First-principles data

ordered Sr₂NiPt₃Si₃.₅Ge₀.₅ in I4̄2m, tetragonal / MACE-MPA-0 (machine-learned potential) / cell volume per atom: 18.4 Å³ per atom
GaMg₅Sn in P4/mmm, tetragonal, Ga-site Si, 1 in 8 / r2SCAN meta-GGA / lattice parameter a: 4.624 angstrom / lattice constant c: 7.206 angstrom / average bond length at the dopant site (8 nearest neighbors): 2.772 angstrom / ΔV/V (per-atom volumes): -0.068 %
CaPtPdGa2 in I-4m2, Sn substituting for Ga, 1 in 10 / HSE06 hybrid DFT (remark: doubtful: it includes the strain energy of another functional's geometry) / ΔE_sub: 0.42 eV
Ta2Mo2Se7Te in Pm / r2SCAN+rVV10 / lattice parameter a: 5.914 angstrom / b lattice parameter: 3.412 angstrom / lattice constant c: 13.13 angstrom
CuRbTe₃ in C2/c, monoclinic, (001) slab, 15.4 Å film / DFT (PBEsol) / D(E) averaged from about 0.2 eV below to about 0.2 eV above EF: 0.386 states/eV per atom
ordered AlAs₀.₂₅Sb₀.₇₅ in I4̄2m, tetragonal / OFR2 / cell volume per atom: 27.4 Å³ per atom
chalcopyrite BCuSe₂, Se-site Cl, 1 in 16 / r2SCAN meta-GGA (remark: doubtful) / net spin magnetic moment per cell: 0.333 Bohr magnetons / largest on-site spin moment: 0.061 Bohr magnetons
CuIn₂ in Fm3̄m, cubic / PET-MAD-S 1.6 (machine-learned potential) / cell volume per atom: 20.9 Å³ per atom